Simulation summary

The (Si_{Hf} + Si_{Hf}) complex in hafnon (HfSiO4) (charge -1, spin 1/2, about C1 symmetry, nucleus: O with 2 Si at 1.68 to 1.79 Å and 1 Hf at 2.27 Å, 1.79 Å from the atom with the most spin) was studied in r2SCAN on HSE06 geometries (remark: this charge is never the stable one; in a test radical the isotropic part was over 25% off the all-electron value), where its isotropic ¹⁷O hyperfine coupling a equals -35.3 MHz and its axial ¹⁷O hyperfine coupling b (A∥ = a + 2b) equals -8.53 MHz.
Within r²SCAN, an O atom (bonded to 4 In; 2.63 Å from the defect) at an O vacancy (charge 0; the missing O was bonded to 3 In and 1 Ga; nearest metals In at 1.9 Å, In at 2.1 Å, In at 2.3 Å, Ga at 2.9 Å and Zn at 3.3 Å) in amorphous In-Ga-Zn oxide (In:Ga:Zn = 3:1:2) (remark: not checked against measurements; a learned potential made the glass; with the core hole its sign may differ) is found to have an initial-state O 1s binding-energy shift (relative to its element's mean in the defect-free film) of 0.01 eV and an initial-state O 1s binding-energy shift (relative to the same atom without the defect) of 0.08 eV.
The band of the bend of CH bonded to two C and Hf (mixed with the C-C stretch of CH bonded to two C and Hf; the 3rd highest in wavenumber of 6 such; 4 modes per cell) at the reacting site after the step O-H* + HfCp2Cl2 → O-Hf(C5H5)2Cl* + HCl on hydroxylated monoclinic HfO2(-111), with 2.3 terminal OH and 2.3 bridging OH per nm² (1.3 nm² cell) was studied in rev-vdW-DF2 (remark: not checked against measurements; the product may have lower forms), where its infrared intensity (per cell, field normal to the surface) equals 1.9 km/mol.
Within r2SCAN+rVV10, a Ga atom (bonded to 3 Cl, and to O of the surface) of intact adsorbed GaCl3 on Ir(111) with one fcc-bound O atom per four top-layer Ir atoms (2×2 periodicity) (θ = 0.98 nm⁻²) (remark: at best metastable, as a reacted form is lower) is found to have a shortest bond length Ga-Cl of 2.12 Å, a longest bond length Ga-Cl of 2.30 Å, a bond length Ga-O (to the surface) of 1.90 Å and a height above the adsorbate-free surface's top heavy atom of 1.9 Å.
A C atom (in C5CrO5; bonded to O and Cr; C-O 1.15 Å, C-Cr 1.83 Å) of the adsorbed product of the step Cr(CO)6 → Cr(CO)5* + CO on α-cristobalite SiO2(101) with 4.9 Q³ silanols/nm² (θ = 0.61 nm⁻²) was studied in r2SCAN on r2SCAN+rVV10 geometries (remark: the product may have lower forms; less sure, as electrons probably drifted into a level that the hole pulls down), where its Bader charge of C (with the core hole, counting its charge) equals 0.30 e and its adsorbate's gain of Bader electrons with the core hole (which overstates the charge transfer) equals 0.09.
Within r2SCAN ΔSCF on r2SCAN+rVV10 geometries, an Al atom (in C4H10AlO; bonded to O and C, and to 2 O of the surface) of the adsorbed product of the step O-H* + AlMe2(OiPr) → O-AlMe(OiPr)* + CH4 on a-Ta2O5 (4.7 OH/nm²) (θ = 0.79 nm⁻²) (remark: not checked against measurements; one small patch, and a learned potential made the glass; the surface is metastable, as it has a lower form; the product may have lower forms) is found to have a core-level Al 2p3/2 binding-energy shift (relative to Al bonded to O and 2 C in gaseous AlMe2(OiPr)) of -1.23 eV, an initial-state part of the Al 2p3/2 shift (relative to Al bonded to O and 2 C in gaseous AlMe2(OiPr)) of -0.09 eV and a final-state (screening) part of the Al 2p3/2 shift (relative to Al bonded to O and 2 C in gaseous AlMe2(OiPr)) of -1.14 eV.
Within RPBE//r2SCAN+rVV10, the removal of one surface atom as Ru(g) on Ru(10-10) + 6.5 S/nm² (adsorbed on the bare surface) (A = 0.92 nm² per surface cell) (remark: not checked against measurements; an upper bound; r2SCAN+rVV10's magnetism here may be an artefact) is found to have a removal energy (at the easiest site found, with any ligands taken from the surface) of 6.73 eV.
The ligand transfer O* + MoF6 → O-MoF5* + F*, which hands F to a top In atom (originally bonded to 5 O) on clean bixbyite In2O3(111) (A = 1.78 nm² per surface cell) was studied in rev-vdW-DF2//r2SCAN+rVV10 (remark: not checked against measurements; a halogen has also taken the site of a surface O), where its reaction energy (from the separated reactants to the product, at the best site found) equals -2.80 eV.
a short-circuited TaC(111)/Ga0.67Sc0.33N(0001)/TaC(111) capacitor with a wurtzite film and Ta-terminated electrodes (8 cation layers, ordered alloy whose minority cations form zigzag chains, rocksalt TaC pseudomorphic to the film, single ferroelectric domain, abrupt junctions) was studied in PBEsol on r2SCAN+rVV10 geometries (remark: the same calculation in r2SCAN+rVV10 missed its lab check; a band edge may be pinned at the Fermi level; includes any change in the interface's bonding), where its change in the electron barrier on polarization switching (pointing away from the electrode minus toward it) equals 0.77 eV.
Y on Al's site next to a vacancy of O in alpha-Al2O3 (R-3c) (charge +1, spin 1/2, about C1 symmetry, nucleus: O with 4 Al at 1.85 to 1.99 Å, 1.95 Å from the atom with the most spin) was studied in HSE, where its isotropic ¹⁷O hyperfine coupling a equals -38.1 MHz, its axial ¹⁷O hyperfine coupling b (A∥ = a + 2b) equals -6.18 MHz, its quadrupole coupling eQVzz/h of ¹⁷O equals 2.73 MHz, its field-gradient asymmetry η equals 0.48, its net spin on the atom (in its Voronoi cell) equals 0.042 electrons and its net s spin on the atom (in its PAW sphere) equals 0.004 electrons.
An O atom (neighbours Ga at 1.87 Å (which has 4 O), Ga at 1.90 Å (3 O), Zn at 2.05 Å (4 O); 2.06 Å from the defect) at an O vacancy (charge 0; the missing O was bonded to 2 Ga and 1 Zn; nearest metals Ga at 1.4 Å, Zn at 1.9 Å, Ga at 2.0 Å, Ga at 3.3 Å and Ga at 3.4 Å) in a-Ga-Zn-O (cation ratio Ga:Zn = 1:1) (convolved with a 1 eV broadening function, energies calibrated on the observed peak of ZnO) was studied in r2SCAN with a full core hole (remark: not checked against measurements; a learned potential made the glass), where its peak cross-section of the O K-edge absorption (the only peak) equals 1.20 Mb.
adsorbed cyclo[C(CHCH2)CCHCHCH] on the Al-terminated NiAl(100) surface was studied in rev-vdW-DF2 (remark: this method missed its lab check), where its formation energy (against CH4(g) and H2(g)) equals 5.89 eV.
Ga on Hf's site next to Ga on Hf's site in HfZrO4 (Pc) (polar orthorhombic phase, Hf and Zr in alternate (001) planes, charge -1, spin 1/2, about C1 symmetry, nucleus: Zr with 7 O at 2.03 to 2.29 Å, 2.19 Å from the atom with the most spin) was studied in PBEsol on HSE06 geometries (remark: this charge is never the stable one), where its net spin on the atom (in its Voronoi cell) equals -0.007 electrons.
A Zn atom (bonded to 4 O; 3.28 Å from the defect) at an O vacancy holding one H (charge +1; as H on metal; the missing O was bonded to 3 Ga; nearest metals Ga at 1.6 Å, Ga at 2.0 Å, Ga at 3.0 Å, Ga at 3.1 Å and Zn at 3.3 Å) in a-Ga-Zn-O (cation ratio Ga:Zn = 5:1) was studied in HSE06 on r2SCAN geometries (remark: such values missed their lab check; a learned potential made the glass; includes a lasting rearrangement of the glass; the sign means little, as η is near 1), where its quadrupole coupling C_Q of ⁶⁷Zn equals -34.6 MHz.
CCNH adsorbed on Pt(111) was studied in optB88-vdW//rev-vdW-DF2 (remark: the same calculation in rev-vdW-DF2 missed its lab check), where its formation energy (against CH4(g), NH3(g) and H2(g)) equals 3.41 eV.
Within RPBE, N atom adsorbed on bare ZrN(100) (θ = 0.73 nm⁻²) (remark: the same calculation in r2SCAN+rVV10 missed its lab check) is found to have an adsorption energy (negative if bound) of -4.26 eV and an adsorption energy (against half a free N2 molecule) of 0.81 eV.
Within r2SCAN ΔSCF, the (Bi_{Ge} + Ga_{Ge}) complex in Ge (at the measured lattice, charge 0, atom: Ge with 1 Ga at 2.40 Å and 3 Ge at 2.44 Å, 2.4 Å from the defect) (remark: such values missed their lab check; one k-point can split like atoms by about 0.3 eV) is found to have a core-level Ge 2p binding-energy shift (relative to the perfect crystal) of -0.28 eV, an initial-state part of the Ge 2p shift (relative to the perfect crystal) of -0.26 eV and a final-state (screening) part of the Ge 2p shift (relative to the perfect crystal) of -0.02 eV.
Within r²SCAN, zirconium diffusion via vacancies in TaB2 (P6/mmm) (substitutional on the Ta site, paired with V_Ta) is found to have a Bader charge of Zr (in the lowest state) of 1.64 e, a magnetic moment of Zr (in the lowest state) of 0 μB, a relaxation volume (in the lowest state) of -1.4 Å³, a shortest Zr-B distance (in the lowest state) of 2.45 Å and a shortest Zr-Ta distance (in the lowest state) of 3.10 Å.
a periodic stack of TiO2 and HfO2 (101) layers sharing one rutile lattice (alternating 1 and 3 cation planes, zero stress, space group Pc) was studied in GGA-PBEsol (remark: not checked against measurements), where its lowest zone-center optical phonon (48-atom cell, no LO-TO splitting) equals 73 cm-1 and its highest zone-center optical phonon (48-atom cell, no LO-TO splitting) equals 803 cm-1.
a shorted capacitor of polar (Pca21) Hf0.5Zr0.5O2 (001) between Ti-ended TiN(111) electrodes (8 cation planes thick, ordered alloy, rock-salt TiN strained to fit the film, abrupt single-domain model, polarization counted from cubic fluorite, with Nb in place of all the outermost cations and 1/2 O added for each outermost cation at its top interface, polarized away from the top interface) was studied in LDA on r2SCAN+rVV10 geometries (remark: not checked against measurements; the film became distorted at an interface; the reference film became distorted at an interface), where its shift of the top interface's electron barrier from the stoichiometric interface's equals 0.65 eV.
The (B_{Si} + C_{Si}) complex in 4H-SiC (4H polytype, charge 0, spin 1/2, on the quasi-cubic site of Si and the quasi-cubic site of Si, about C1 symmetry, nucleus: Si with 4 C at 1.86 to 1.92 Å, 1.92 Å from the atom with the most spin) was studied in DD-PBE0 on HSE06 geometries (remark: the isotropic part lacks core polarization), where its isotropic ²⁹Si hyperfine coupling a equals 28.2 MHz and its axial ²⁹Si hyperfine coupling b (A∥ = a + 2b) equals 1.28 MHz.
Within LAK, N_O in the TiN(001)/m-HfO2(010)/TiN(001) stack with 3.7 excess O per nm² (in the m-HfO2 dielectric, 4.3 Å from the terminating plane of the electrode at interface 1, first shell of 3 Hf, density per area 9.4×10¹³ cm⁻²) (remark: one site in one model; not checked against measurements) is found to have a formation energy at the electrode's Fermi level (against N2 molecules and O2 molecules) of 3.75 eV.
Within r2SCAN+rVV10, AlEt3 adsorbed on fluorinated β-Ga2O3(010), with 2.9 terminal F and 8.7 bridging F per nm² (coverage 0.73 per nm², reacted: split into AlC2H5 (on F) and 2 × C2H5 (on Ga), 2 Al-C bonds opened) (remark: not checked against measurements; counts from the monomer, though the vapour can be largely dimers; the surface is metastable, as it has a lower form; other products may be lower) is found to have a reactive adsorption energy from the gas (negative if exothermic) of -4.28 eV.
An O atom (bonded to 4 In; 3.94 Å from the defect) at an O vacancy with one H 2.3 Å away (charge -1; as H on metal; the missing O was bonded to 1 In and 2 Zn; the metals nearest to the vacant site are Zn at 1.5 Å, Zn at 1.6 Å, In at 1.8 Å, In at 3.0 Å and In at 3.7 Å) in a-In-Zn-O (cation ratio In:Zn = 5:1) was studied in LAK on r2SCAN geometries (remark: such values missed their lab check; a learned potential made the glass; it may ionize in a larger cell; metals trap two of the electrons, and in HSE06 such forms are almost never as stable as charge +1), where its quadrupole coupling C_Q of ¹⁷O equals 1.82 MHz.
Within B2GP-PLYP-D3(BJ)//ωB97X-D3(BJ), the gas-phase dissociative electron attachment e⁻ + SiF3(iPr-amd) → SiF3 + iPr-amd⁻ (iPr-amd: N,N'-diisopropylacetamidinato) (remark: not checked against measurements) is found to have a thermochemical threshold energy at 0 K of 2.85 eV.
Within GGA-PBEsol, W substituting for Al at the coincidence interface of Al-terminated θ-CuAl2(001) with O-terminated α-quartz SiO2(0001) (one solute atom per 1.08 nm², matched at 3:5 surface cells, rotated by 15°, SiO2 strained by 3.5% and -0.4%) (remark: the same calculation in r2SCAN missed its lab check; an idealized interface, with no sites tried inside the SiO2; the partner has distorted; the conductor would break within itself first; the fracture surfaces are metastable; the bare oxygen-rich face may have a lower form) is found to have a Rice-Wang change in the work of separation per solute atom (negative if embrittling) (solute on the CuAl2 fracture surface) of 0.09 eV.
the gas-phase ligand exchange Al(C2H5)3 + SiCl(CH3)3 → Al(C2H5)2Cl + Si(CH2CH3)(CH3)3 was studied in ωB97X-D3(BJ), where its Al-C distance (reacting bond in the first reactant) equals 1.96 Å, its Al-C Mayer bond order (reacting bond in the first reactant) equals 1.03, its Hirshfeld charge on the Al in the first reactant equals 0.57 e, its Si-Cl distance (reacting bond in the second reactant) equals 2.08 Å, its Si-Cl Mayer bond order (reacting bond in the second reactant) equals 1.09 and its Hirshfeld charge on the Si in the second reactant equals 0.39 e.
The etch step H2O2(g) → H2O (near the surface, with no covalent bond to it) + O (on its neighbour Si and a further Si), with the surface's Si-Si parted (the first reaction of H2O2 near the Ge-Si back bond of (*Si)2(*SiH)GeH) on Si0.5Ge0.5(100)-(2×1) slab with every dimer atom bonded to a single H (near the site: one Si atom starts bonded to Si at 2.35, Ge at 2.38, Ge at 2.40, Ge at 2.41 Å, 1.22 nm² cell) was studied in HSE06-D3(BJ)//r2SCAN+rVV10 (remark: r2SCAN+rVV10 missed its lab check on barriers; another bond may react more easily; one random arrangement of the alloy), where its activation barrier (from the adsorbed state) equals 1.02 eV, its transition-state energy (relative to the separated reactants) equals 0.75 eV, its reverse barrier equals 5.66 eV and its overall barrier (largest rise from any state to a later one) equals 1.02 eV.
One impact of a neutral 25 eV Kr atom on clean W(110) (θi = 0° from the normal, aim point 0.1 Å off the topmost W, impact parameter b = 0.10 Å (top W) and 1.48 Å (W, 2.1 Å deep), T_slab = 0 K, depth = 0 at the topmost host atom, positive downward) was studied in r2SCAN molecular dynamics (remark: one trajectory, not a mean), where its gain in potential energy (at 61.9 fs) equals 6.98 eV, its gain in potential energy (at 79.8 fs) equals 9.73 eV, its gain in potential energy (at 97.1 fs) equals 9.93 eV, its gain in potential energy (at 114.2 fs) equals 12.95 eV, its gain in potential energy (at 157.8 fs) equals 13.77 eV and its gain in potential energy (at 367.8 fs) equals 7.57 eV.
Within r2SCAN on HSE06 geometries, vanadium replacing zirconium in monoclinic ZrO2 (P21/c) (charge 0, spin 1/2, about C1 symmetry, nucleus: V with 6 O at 1.76 to 2.35 Å, part of the defect and with the most spin) is found to have a net spin on the atom (in its Voronoi cell) of 1.000 electrons.
Zr adatom on a free-standing 1T-HfSe2 monolayer containing a single top-layer Se vacancy was studied in rev-vdW-DF2 on r2SCAN+rVV10 geometries (remark: not checked against measurements; may not be converged; a trap on the path costs more to leave; from below, a trap on the path costs more to leave; assumes that the spin changes freely), where its barrier to pass through the sheet from where it lands (from above) equals 1.46 eV and its barrier to pass through the sheet from where it lands (from below) equals 1.65 eV.
An O atom (of a hydroxyl; neighbours Zn at 2.12 Å (which has 4 O), In at 2.29 Å (5 O), In at 2.60 Å (6 O); H at 0.986 Å; 0.99 Å from the defect) at interstitial H (charge +1; as a hydroxyl; nearest metals Zn at 2.6 Å, Zn at 2.6 Å, In at 2.8 Å, In at 2.9 Å and Ga at 3.2 Å) in underdense amorphous InGaZnO4 of density 5.24 g/cm³ was studied in LAK with a full core hole on r2SCAN geometries (remark: such values missed their lab check; a learned potential made the glass), where its shift of the onset of the O K-edge absorption (relative to the same atom without the defect) equals 1.59 eV and its shift of the centroid of the O K-edge absorption (relative to the same atom without the defect) equals 0.78 eV.